Simulation summary

[r²SCAN] LaMoN3 (C2/c): single-crystal elastic constant C11 = 121 GPa, single-crystal elastic constant C12 = 76.3 GPa, single-crystal elastic constant C13 = 66.3 GPa, single-crystal elastic constant C22 = 126 GPa, single-crystal elastic constant C23 = 50.3 GPa, single-crystal elastic constant C33 = 250 GPa
[r²SCAN] Ca2NiRh4As3 (P-4m2): single-crystal elastic constant C11 = 181 GPa, single-crystal elastic constant C12 = 98.9 GPa, single-crystal elastic constant C13 = 119 GPa, single-crystal elastic constant C33 = 200 GPa, single-crystal elastic constant C44 = 43.2 GPa, single-crystal elastic constant C66 = 51.6 GPa
[r²SCAN] monoclinic Co1 Sc2 Si3 (Cm): single-crystal elastic constant C11 = 213 GPa, single-crystal elastic constant C12 = 83.0 GPa, single-crystal elastic constant C13 = 49.3 GPa, single-crystal elastic constant C22 = 229 GPa, single-crystal elastic constant C23 = 103 GPa, single-crystal elastic constant C33 = 186 GPa
[r²SCAN] tetragonal Br2 C1 O3 Pb2 (P4/mbm): single-crystal elastic constant C11 = 67.6 GPa, single-crystal elastic constant C12 = 32.9 GPa, single-crystal elastic constant C13 = 22.7 GPa, single-crystal elastic constant C33 = 81.4 GPa, single-crystal elastic constant C44 = 6.5 GPa, single-crystal elastic constant C66 = 26.0 GPa
[r²SCAN] orthorhombic ordered BaGa1.5Al0.5 (Fmmm): single-crystal elastic constant C11 = 86.4 GPa, single-crystal elastic constant C12 = 16.1 GPa, single-crystal elastic constant C13 = 29.5 GPa, single-crystal elastic constant C22 = 72.6 GPa, single-crystal elastic constant C23 = 16.1 GPa, single-crystal elastic constant C33 = 86.4 GPa
[r²SCAN] alpha-SnWO4: single-crystal elastic constant C44 = 66.2 GPa, single-crystal elastic constant C55 = 30.6 GPa, single-crystal elastic constant C66 = 30.0 GPa
[r2SCAN+rVV10] triclinic C8H14N4O (P-1): single-crystal elastic constant C24 = 3.2 GPa, single-crystal elastic constant C25 = -4.0 GPa, single-crystal elastic constant C26 = -8.2 GPa, single-crystal elastic constant C34 = 0.0 GPa, single-crystal elastic constant C35 = 2.3 GPa, single-crystal elastic constant C36 = 2.0 GPa
[r²SCAN] Ca3ReO6 (P21/c): single-crystal elastic constant C46 = 0.1 GPa
[r²SCAN] RhPd3Si2 (Pmc21): single-crystal elastic constant C44 = 29.5 GPa, single-crystal elastic constant C55 = 113 GPa, single-crystal elastic constant C66 = 66.0 GPa
[r²SCAN] triclinic Ca4 N4 Ru1 (P-1): single-crystal elastic constant C45 = -8.2 GPa, single-crystal elastic constant C46 = -0.8 GPa, single-crystal elastic constant C56 = 5.2 GPa
[r²SCAN] orthorhombic Br1 N1 Zn2 (Pna21): single-crystal elastic constant C44 = 21.2 GPa, single-crystal elastic constant C55 = 15.9 GPa, single-crystal elastic constant C66 = 36.4 GPa
[r²SCAN] cubic Ba1 Ga4 Sn12 (Im-3): single-crystal elastic constant C11 = 80.5 GPa, single-crystal elastic constant C12 = 33.4 GPa, single-crystal elastic constant C44 = 6.9 GPa
[r²SCAN] orthorhombic Cd1 K2 Sn1 (Cmcm): single-crystal elastic constant C44 = 16.8 GPa, single-crystal elastic constant C55 = 6.8 GPa, single-crystal elastic constant C66 = 4.9 GPa
[r²SCAN] monoclinic Fe1 Ta1 Ti3 (C2/m): single-crystal elastic constant C11 = 229 GPa, single-crystal elastic constant C12 = 87.4 GPa, single-crystal elastic constant C13 = 108 GPa, single-crystal elastic constant C22 = 218 GPa, single-crystal elastic constant C23 = 93.7 GPa, single-crystal elastic constant C33 = 190 GPa
[r²SCAN] Sr5Au2Bi (I4/mcm): single-crystal elastic constant C11 = 53.6 GPa, single-crystal elastic constant C12 = 20.1 GPa, single-crystal elastic constant C13 = 23.3 GPa, single-crystal elastic constant C33 = 36.8 GPa, single-crystal elastic constant C44 = 16.6 GPa, single-crystal elastic constant C66 = 15.3 GPa
[r²SCAN] MnP-type RuP: single-crystal elastic constant C44 = 126 GPa, single-crystal elastic constant C55 = 88.1 GPa, single-crystal elastic constant C66 = 72.3 GPa
[r2SCAN+rVV10] triclinic C5H15Cl2NPW (P-1): single-crystal elastic constant C44 = 5.1 GPa, single-crystal elastic constant C55 = 4.3 GPa, single-crystal elastic constant C66 = 4.2 GPa, single-crystal elastic constant C14 = -0.3 GPa, single-crystal elastic constant C15 = 1.2 GPa, single-crystal elastic constant C16 = 1.4 GPa
[r2SCAN+rVV10] trigonal H1 N1 Ra2 (P-3m1): single-crystal elastic constant C11 = 67.6 GPa, single-crystal elastic constant C12 = 36.2 GPa, single-crystal elastic constant C13 = 8.3 GPa, single-crystal elastic constant C33 = 57.0 GPa, single-crystal elastic constant C44 = 17.7 GPa, single-crystal elastic constant C14 = 3.7 GPa
[r²SCAN] monoclinic ordered BaPt3Ge0.5Si0.5 (C2/m): single-crystal elastic constant C44 = 44.8 GPa, single-crystal elastic constant C55 = 25.6 GPa, single-crystal elastic constant C66 = 42.7 GPa, single-crystal elastic constant C15 = 3.9 GPa, single-crystal elastic constant C25 = -8.8 GPa, single-crystal elastic constant C35 = 7.1 GPa
[r²SCAN] orthorhombic Mo4 V1 W4 (Fmmm): single-crystal elastic constant C11 = 458 GPa, single-crystal elastic constant C12 = 176 GPa, single-crystal elastic constant C13 = 223 GPa, single-crystal elastic constant C22 = 510 GPa, single-crystal elastic constant C23 = 177 GPa, single-crystal elastic constant C33 = 463 GPa
[r²SCAN] SrCaPtZn (Amm2): single-crystal elastic constant C44 = 24.7 GPa, single-crystal elastic constant C55 = 19.7 GPa, single-crystal elastic constant C66 = 21.2 GPa
[r²SCAN] monoclinic Cu1 Ga1 Mg2 (P21/m): single-crystal elastic constant C44 = 32.8 GPa, single-crystal elastic constant C55 = 18.8 GPa, single-crystal elastic constant C66 = 54.5 GPa, single-crystal elastic constant C15 = 10.3 GPa, single-crystal elastic constant C25 = 5.1 GPa, single-crystal elastic constant C35 = -3.2 GPa
[r2SCAN+rVV10] monoclinic C3H18ClLaNO13P3 (Cc): single-crystal elastic constant C11 = 72.2 GPa, single-crystal elastic constant C12 = 9.0 GPa, single-crystal elastic constant C13 = 24.8 GPa, single-crystal elastic constant C22 = 43.0 GPa, single-crystal elastic constant C23 = 16.8 GPa, single-crystal elastic constant C33 = 65.5 GPa
[r²SCAN] monoclinic Ge6 La4 Mg7 (C2/m): single-crystal elastic constant C11 = 124 GPa, single-crystal elastic constant C12 = 33.7 GPa, single-crystal elastic constant C13 = 23.4 GPa, single-crystal elastic constant C22 = 123 GPa, single-crystal elastic constant C23 = 37.0 GPa, single-crystal elastic constant C33 = 116 GPa
[r²SCAN] In15SnO24 (C2): single-crystal elastic constant C46 = -0.5 GPa
[r2SCAN+rVV10] monoclinic Ni2 Rh1 Se6 (C2/m): single-crystal elastic constant C44 = 52.6 GPa, single-crystal elastic constant C55 = 39.8 GPa, single-crystal elastic constant C66 = 18.8 GPa, single-crystal elastic constant C15 = 19.6 GPa, single-crystal elastic constant C25 = 9.6 GPa, single-crystal elastic constant C35 = 32.3 GPa
[r²SCAN] LaTaN2 (Pnma): single-crystal elastic constant C11 = 436 GPa, single-crystal elastic constant C12 = 134 GPa, single-crystal elastic constant C13 = 132 GPa, single-crystal elastic constant C22 = 283 GPa, single-crystal elastic constant C23 = 138 GPa, single-crystal elastic constant C33 = 384 GPa
[r²SCAN] triclinic Mg1 O7 P2 Sn1 (P-1): single-crystal elastic constant C11 = 141 GPa, single-crystal elastic constant C12 = 15.5 GPa, single-crystal elastic constant C13 = 22.7 GPa, single-crystal elastic constant C22 = 106 GPa, single-crystal elastic constant C23 = 38.4 GPa, single-crystal elastic constant C33 = 177 GPa
[r²SCAN] SrBiCuS3 (Pnma): single-crystal elastic constant C44 = 32.4 GPa, single-crystal elastic constant C55 = 32.9 GPa, single-crystal elastic constant C66 = 29.1 GPa
[r²SCAN] SrMgCuZn2 (Imm2): single-crystal elastic constant C11 = 63.4 GPa, single-crystal elastic constant C12 = 38.0 GPa, single-crystal elastic constant C13 = 42.6 GPa, single-crystal elastic constant C22 = 68.7 GPa, single-crystal elastic constant C23 = 40.5 GPa, single-crystal elastic constant C33 = 75.0 GPa
[r²SCAN] Hf3GaC (Cmcm): single-crystal elastic constant C44 = 110 GPa, single-crystal elastic constant C55 = 121 GPa, single-crystal elastic constant C66 = 137 GPa
[r²SCAN] CdZnO2 (R3m): single-crystal elastic constant C11 = 156 GPa, single-crystal elastic constant C12 = 92.3 GPa, single-crystal elastic constant C13 = 96.1 GPa, single-crystal elastic constant C33 = 221 GPa, single-crystal elastic constant C44 = 16.1 GPa, single-crystal elastic constant C14 = -11.4 GPa